crystal & case & theory & remark & defect transition level (+1/0) above E$_{V}$ of GaN [eV] \\
\hline
interstitial H near the interface of Al2O3 on GaN(0001) & 4.6 Å into the amorphous Al2O3 from interface 2, the N face, (000-1), of GaN against Al2O3, bonded to 1 O at charge +1, bonded to 1 Al at charge -1 & HISS & one site in one model; one charge is only metastable; its depth differs with its charge; the same calculation in HSE06 missed its lab check & 5.15 \\